Computed values

According to PBEsol+DMFT, a vanadium dopant on a tungsten site (site 2 of 3) in trigonal W3Ta3C2N4 (P3m1, #156) (with 16.7% vanadium) has a maximum dynamically screened moment of a d shell in the paramagnetic state of 0.179 μB and a max. d-shell μ_inst of 1.717 μB.
At the GGA-PBEsol level, a neutral O interstitial in CaPd4Au8 (C2/m) (26-atom cell, from the pure elements) shows a ΔE_f of -0.47 eV.
According to HSE12s, orthorhombic ZnCdSe2 (Pmn2_1, #31) has an effective mass of electrons of 0.13 m0.
According to r2SCAN+rVV10, Br substituting for Se in HfPtS2Se2 (P-3m1) (1 in 8) has a lattice parameter a of 3.661 Å, a c-axis lattice parameter of 11.55 Å, a mean distance between the dopant and its 3 nearest neighbours of 2.650 Å and a relative change in mean atomic volume of -0.191 %.
At the HISS level, a monoclinic ZnLiRbO2(100) slab (C2/m, #12) (thickness t = 14.3 Å) shows an E_vac − E_CBM of 0.81 eV.
At the HSE06 level, neutral V(H) in a sheet of LaHI2 (supercell size: 64 atoms, reference: pure elements) shows a ΔE_f of 1.02 eV.
According to r²SCAN, the (11-20) surface of Ti4SnC2Se (P-6m2) (8.0 Å film) has a density of states within about 0.2 eV of the Fermi energy of 0.482 states/eV per atom.
According to rVV10, Au substituting for Mg in MgHg2Zn2Te5 (I-4m2) (1 in 5) (remark: doubtful: it includes the strain energy of another functional's geometry) has a substitutional energy of 2.24 eV.
According to PET-OMat-S (machine-learned potential), tetragonal Mo4WSi3 (I4/mcm, #140) has a shear modulus (VRH average) of 123.3 GPa, a Hill Young's modulus E_H of 315.1 GPa, a C11 of 446.3 GPa, a C12 of 170.4 GPa, a C13 of 120.6 GPa and a C33 of 417.0 GPa.
According to HSE06, a free-standing 2D crystal of Bi5SbS3Te6 (remark: doubtful) has an E_vac − E_CBM of 4.32 eV.
According to HISS+SOC, the (010) surface of Ag2CdSiS3Se (Cm) (7.8 Å film) has a calculated direct gap E_g,dir of 2.939 eV.
At the LDA level, Mo(Hg) in wurtzite-stannite HgCu2SiS4 (1 out of 4) shows a net μ_spin per cell of 1.984 μB and a maximum local spin moment of 1.627 μB.
According to r2SCAN+D3(BJ), neutral S(Se) (site 7 of 7) in monoclinic Pt2V2SSe7 (Pm, #6) (cell size N_atoms = 24) has an average displacement of first-nearest-neighbor atoms away from the defect site of -0.240 Å and a maximum host-atom displacement of 0.560 Å.
According to HISS, the (10-10) surface of Pd2NiAu (R-3m) (4.8 Å film) has a magnetic moment of 0.43 μB/atom.
According to GGA-PBEsol, an orthorhombic Ni2MgCa2(100) slab (Immm, #71) (thickness t = 10.3 Å) (remark: doubtful) has a density of states within about 0.2 eV of the Fermi energy of 0.515 states/eV per atom.
According to GGA-PBEsol, Mo(Fe) in cubic Co7Fe (Fm-3m, #225) (1 out of 4) has a substitutional energy of 0.30 eV.
According to rev-vdW-DF2, neutral V(N) (next to 4 Sc and 2 Zr) in cubic Sc3ZrN4 (Pm-3m, #221) (supercell size: 32 atoms, reference: pure elements) (remark: doubtful: it includes the strain energy of another functional's geometry) has a ΔE_f of 4.27 eV.
According to PET-OMat-S (machine-learned potential), Sr2Ir2Si (C2/c) has a shear modulus (VRH average) of 31.08 GPa, a Hill Young's modulus E_H of 82.39 GPa, an isotropic Poisson ratio (VRH) of 0.326, a longitudinal wave speed c_L in a polycrystal of 3.742 km s⁻¹, a v_t (polycrystal) of 1.903 km s⁻¹ and a Debye temperature Θ_D from the average sound velocity of 224.1 K.
According to GGA-PBEsol, neutral Ta(Ti) (site 2 of 3) in tetragonal Ru6NbTa2Ti3 (I4mm, #107) (cell size N_atoms = 24) has a density of states within about 0.4 eV of the Fermi energy of 1.158 states/eV per atom.
According to HSE06, a neutral Al interstitial in Al6PAs5 (P-4m2) (48-atom cell) has a calculated maximum gap around the Fermi energy of 0.922 eV and a calculated HOMO-LUMO energy gap ΔE_HL of 0.000 eV.
According to r2SCAN+D3(BJ), neutral V(O) (site 3 of 4) in monoclinic CuI2O6 (P2_1/m, #11) (cell size N_atoms = 36) has a net μ_spin per cell of 4 μB and a maximum local spin moment of 0.708 μB.
At the PET-OMat-S (machine-learned potential) level, monoclinic Ni2Pt8RuIrSi8 (Pm, #6) shows a cell volume per atom of 14.5 Å3/atom.
According to GGA-PBEsol, Cu(Ni) in orthorhombic Al5Ni2La (Immm, #71) (1 out of 8) has a density of states within about 0.4 eV of the Fermi energy of 0.350 states/eV per atom.
According to HSE06, Sn(Al) in trigonal AlInSrGe2 (P3m1, #156) (1 out of 9) has a substitutional energy of 0.68 eV.